DFT results

| Compound | System | Method | Remark | Defect relaxation volume in charge state +1 at E_F = E_VBM [Å^3] | Relaxation volume for q = +1, E_F at the CBM [Å^3] | Strain derivative of the defect formation energy, dE_f/dε, for biaxial tension in the (001) plane, q = +1, E_F at the VBM [meV/%] | dE_f/dε (uniaxial stress ∥ [100], tensile ε > 0, q = +1, E_F = E_VBM) [meV/%] |
|---|---|---|---|---|---|---|---|
| theta-Al2O3 | F_O–Ga_Al complex, energetically preferred configuration in each charge state | hybrid DFT (HSE06) | the pair may not be bound; not checked against measurements | 3.8 | 11.1 | -71 | -10 |